Computed values

Y3CoNi2 in P4/mmm, neutral Co vacancy, 24-atom cell, from the pure elements by SevenNet-l3i5 (machine-learned potential) -> E_f 0.34 eV
Zr₃MoVRuSi₃ in Pm by r2SCAN -> average distance between Ru and its 12 nearest neighbours 2.861 Å, average distance between V and its 12 nearest neighbours 2.872 Å